Computed values

With r2SCAN molecular dynamics, we obtain for one impact of a neutral 25 eV Xe atom on initially clean buckled-dimer Si(100)-p(2×2) with 10.2 Cl atoms added per nm² (θ = 0°, impact point 0.1 Å from the uppermost Si atom, impact parameter 1.85 Å to an Cl at +1.0 Å and 0.10 Å to an Si at 0 Å relative to the top, T_s = 0 K, depth positive below the highest host atom, negative above) (remark: one trajectory, not a mean) a distance of the incident particle from the nearest target atom 1.3 fs into the simulation of 4.06 Å, a distance of the incident particle from the nearest target atom 11.6 fs into the simulation of 3.52 Å, a distance of the incident particle from the nearest target atom 22.3 fs into the simulation of 3.00 Å, a distance of the incident particle from the nearest target atom 33.5 fs into the simulation of 2.60 Å, a distance of the incident particle from the nearest target atom 46 fs into the simulation of 2.19 Å and a distance of the incident particle from the nearest target atom 51.9 fs into the simulation of 2.04 Å. With rev-vdW-DF2 on r2SCAN+rVV10 geometries, we obtain for one triplet O2 molecule in MgAl₂O₄ in the amorphous state (site of lowest insertion energy in one supercell, nearest atom of the unperturbed glass 2.6 Å from its center, tightest contact O–Mg 2.45 Å) (remark: not checked against measurements; a learned potential made the glass; the search can miss sites where the gas takes an electron or reacts) a binding energy of the dissolved species in the host (free gas as zero, negative if bound) of 0.48 eV.